Crystal, Space group, Case, Theory, Atomic volume [Å^3/atom]
AuPb, P63/mmc, -, PBEsol, 24.8
AuAlS2, "I-42d, no. 122", -, HSE06, 20.8
TiRuPt2Si5, "P3m1, no. 156", +0.75% uniaxial strain along [0001], PBEsol, 15.9
CdZrN2, I41/amd, -, BEEF-vdW, 13.3
Ni3Ag2CuSn2, Pm, -, PBEsol, 14.5
PdNi3B2, "Fmm2, no. 42", -2% uniaxial strain along [100], MACE-MPA-0 (machine-learned potential), 9.6
MnNiSi, P63/mmc, -, MACE-MPA-0 (machine-learned potential), 11.5
HfWTi3C5, "R3m, no. 160", -, r2SCAN, 10.7